DFT results

[PBEsol] La4PdCu3(110) surface (Pmm2, #25): surface energy = 0.96 J/m²
[LDA] NaLaPb2(100) surface (P4/mmm, #123): surface energy = 0.64 J/m²
[r2SCAN] MgNi3C (Pm-3m), (211) surface: surface energy = 2.04 J/m²
[r2SCAN] GdMg2Ru(010) surface (Cmcm, #63): surface energy = 0.81 J/m²
[r2SCAN+rVV10] CsDyCdSe3(110) surface (Cmcm, #63): surface energy = 0.54 J/m²
[r2SCAN+rVV10] CdS (P63mc), (11-20) surface: surface energy = 0.58 J/m²
[r2SCAN] Lu3Pd(010) surface (Pnma, #62): surface energy = 1.24 J/m²
[r2SCAN] TmZr5(30-31) surface (P-62m, #189): surface energy = 1.72 J/m²
[r2SCAN+rVV10] ZrTiPd(100) surface (Amm2, #38): surface energy = 2.02 J/m²
[r2SCAN+rVV10] Sc5Sb3(10-10) surface (P63/mcm, #193): surface energy = 1.13 J/m²
[r2SCAN] La8Ti8Sb7AsO48(11-20) surface (P312, #149): surface energy = 1.99 J/m²
[r2SCAN] Zn2TiO4(211) surface (Imma, #74): surface energy = 1.05 J/m²
[PBEsol] Lu7Ni2Te2(011) surface (Imm2, #44), spin polarisation off: surface energy = 0.88 J/m²
[r2SCAN] Ti5Te(100) surface (C2/m, #12): surface energy = 1.39 J/m²
[r2SCAN] HfTi3N(001) surface (C2/m, #12): surface energy = 2.09 J/m²
[r2SCAN+rVV10] CaYBiSe4 (P2/m), (001) surface: surface energy = 0.61 J/m²
[r2SCAN] Ag7Al3(001) surface (Pmmn, #59): surface energy = 0.92 J/m²
[r2SCAN] Sc3Co4P4(001) surface (Immm, #71): surface energy = 1.57 J/m²
[r2SCAN] Ga4AsP3(311) surface (P-43m, #215): surface energy = 1.07 J/m²
[r2SCAN] Ca16Ge15SiO48 (P-1), (10-1) surface: surface energy = 1.34 J/m²
[r2SCAN] Ag26HgF27(111) surface (Fm-3m, #225): surface energy = 0.52 J/m²
[r2SCAN] pyrite-type ZnSe2(100) surface: surface energy = 0.26 J/m²
[r2SCAN] Hf5Sb3 (P63/mcm), (21-30) surface: surface energy = 1.20 J/m²
[r2SCAN] K2Ti2O5(111) surface (C2/m, #12): surface energy = 0.55 J/m²
[r2SCAN] BaZnBiAs(114) surface (I4/mmm, #139): surface energy = 0.53 J/m²
[r2SCAN] Ag8BiGa7Se8S8 (P1), (101) surface: surface energy = 0.33 J/m²
[r2SCAN] TaWSi4(103) surface (P4/mmm, #123): surface energy = 2.34 J/m²
[r2SCAN] AlSiCN (P3m1), (10-10) surface (remark: may be polar): surface energy = 2.79 J/m²
[r2SCAN] CsNa3Li12Si4O16(101) surface (I4/m, #87) (remark: may be polar): surface energy = 0.80 J/m²
[r2SCAN] CaSiP2 (P41212), (100) surface: surface energy = 0.88 J/m²
[r2SCAN] Bi15InO24(10-1) surface (P1, #1): surface energy = 0.21 J/m²
[r2SCAN] Ba3Bi2(PO4)4(31-1) surface (C2/c, #15): surface energy = 0.55 J/m²